r2SCAN+rVV10 and r2SCAN gives rhombohedral La3YS6 (No. 148) a hole-polaron mass m_pol of 2.9 m₀.

r²SCAN predicts that YCuS2 (P2/m) has a hole-polaron mass m_pol of 1.0 m₀.

r²SCAN gives defect chalcopyrite HgGa2S4 a hole-polaron mass m_pol of 1.8 m₀.

r²SCAN gives tetragonal Hf2Pt2GaSb (No. 122) a hole-polaron mass m_pol of 0.73 m₀.

r²SCAN predicts that LiB13C2 (Imma) has a hole-polaron mass m_pol of 1.9 m₀.

r²SCAN gives MgGa2SiN4 (I-42m) a hole-polaron mass m_pol of 1.8 m₀.

r2SCAN+rVV10 and r2SCAN gives tetragonal Ga2SnTe (No. 122) a hole-polaron mass m_pol of 0.26 m₀.

r²SCAN gives tetragonal ZrP2S6 (No. 84) a hole-polaron mass m_pol of 1.5 m₀.